r²SCAN predicts that hexagonal Cu3 Sb1 Sn2 [P63/mmc] has a theoretical energy band gap of 0.00 eV.
HSE06 gives tetragonal Ag1 As1 In2 Te2 [I-4m2] a theoretical energy band gap of 0.52 eV.
r²SCAN gives Li2YScC2 [F-43m] a theoretical energy band gap of 1.15 eV.
HSE06 predicts that rhombohedral As1 Ge2 Si1 [R-3m] has a theoretical energy band gap of 0.55 eV.
HSE06 predicts that cubic Dy3 Lu1 O6 [Ia-3] (remark: 4f levels left out) has a theoretical energy band gap of 5.34 eV.
HSE06 gives monoclinic Ca1 K1 Na1 S4 Si1 [Cc] a theoretical energy band gap of 4.19 eV.
G0W0 with spin-orbit coupling predicts that trigonal Al2 Bi3 In1 Mg6 Te6 [P31m] has a theoretical energy band gap of 0.62 eV.
HSE06 predicts that trigonal Be4 S5 V1 [P3m1] has a theoretical energy band gap of 2.44 eV.